Simulation summary

crystal & symmetry & system & theory & remark & result & measured \\
\hline
Rb2O6IBr & Cm & - & GGA-PBEsol & - & calculated density 4.428 g/cm^3; length of lattice vector a 6.375 Å; lattice parameter b 6.218 Å; c-axis lattice parameter 8.971 Å; conventional-cell β 92.06 deg; mean Rb-site bond distance (CN = 12) 3.185 Å & - \\
Hf5NbN6 & P-3m1 & +1% biaxial strain in the (0001) plane, other dimensions held & GGA-PBEsol & - & calculated energy band gap 0.00 eV & - \\
ordered Ga0.8Al0.2As & I-4 & - & GGA-PBEsol & - & formation energy per atom -0.34 eV/atom & - \\
Mn2AuAl & P4/mmm & - & GGA-PBE & - & density of states within about 0.4 eV of the Fermi energy 0.531 states/eV per atom; max. atomic spin moment ms 3.390 Bohr magnetons & - \\
Sn3GeSi2 & P3m1 & -1% biaxial strain in the (10-10) plane & GFN1-xTB (tight binding) & - & average volume per atom 27.4 Å3/atom & - \\
In3NSb2 & I-4m2 & - & GGA-PBE & - & calculated density 5.907 g/cm^3; mean NN distance 2.572 Å; length of lattice vector a 4.280 Å; c-axis lattice parameter 18.48 Å; mean N-site bond distance (CN = 4) 2.347 Å & - \\
cubic CsO4Cl & - & +2.4% biaxial strain in the (001) plane, other dimensions held & PW91 & - & lowest Γ-point phonon frequency excluding acoustic modes (imaginary reported as negative) -37.83 cm⁻¹ & - \\
rhombohedral In2O3 & - & - & PBE+D3(BJ) & - & calculated energy band gap 1.11 eV & optical gap = 3.7 eV (corundum (α)) \\
ordered HfS1.5Se0.5 & P3m1 & +3.38% shear strain between [0001] and [11-20] & PBE+D3(BJ) & doubtful & electron effective mass m* 0.61 m0 & - \\
V2AlO4 & Imma & - & LAK & - & density of states within about 0.4 eV of the Fermi energy 0.233 states/eV per atom; spin polarisation of the electronic states near the Fermi level 99.98 %; max. atomic spin moment ms 2.340 Bohr magnetons & - \\
SnPtS4 & C2/m & at 1 GPa & PBE+D3(BJ) & - & length of lattice vector a 12.23 Å; lattice parameter b 3.608 Å; c-axis lattice parameter 6.248 Å; calculated density 6.174 g/cm^3; mean NN distance 2.422 Å; mean Sn-site bond distance (CN = 6) 2.560 Å & - \\
HgFeAl4Se8 & F-43m & +2.25% biaxial strain in the (001) plane, other dimensions held & GGA-PBEsol & - & total magnetic moment per atom 0.29 μB/atom & - \\